| compound | symmetry | system | functional | Néel temperature in the mean-field approximation from a fit to HSE06 energies of magnetic configurations [K] | Curie–Weiss temperature Θ<sub>CW</sub> from a spin-model fit to HSE06 energies of magnetic orders [K] | HSE06 spin-wave bandwidth from exchange constants fitted to magnetic orderings [meV] | spin-wave speed c from a spin model fitted to HSE06 energies of magnetic orderings [km/s] | expt. |
|---|---|---|---|---|---|---|---|---|
| monoclinic Cu<sub>2</sub>NiCl<sub>6</sub> | C2/m | transition: Néel | HSE06 fit to orders | 59 | 47 | 52 | 2.3 | - |
| CrVO4-type TiPO<sub>4</sub> | Cmcm | transition: Néel | HSE06 fit to orders | 115 | -116 | 60 | 28.8 | - |
| hexagonal MnS | P6<sub>3</sub>/mmc | transition: Néel | HSE06 fit to orders | 634 | -936 | 71 | 32.1 | MnS (Fm-3m): Curie-Weiss temperature = -528 K (fcc lattice of Mn ions) |
| monoclinic SrNdCrRuO<sub>6</sub> | P2<sub>1</sub> | transition: Néel | HSE06 fit to orders | 380 | -448 | 87 | 34.0 | - |
| Fe2O(PO4) | I41md | transition: Néel | HSE06 fit to orders | 1068 | 697 | 283 | 10.1 | - |
| tetragonal LiMnO<sub>2</sub> | I4<sub>1</sub>/a | transition: Néel | HSE06 fit to orders | 136 | -142 | 19 | 5.7 | - |
| tetragonal Fe<sub>2</sub>O(O<sub>2</sub>)<sub>2</sub> | I422 | transition: Néel | HSE06 fit to orders | 1095 | -1287 | 120 | 46.1 | - |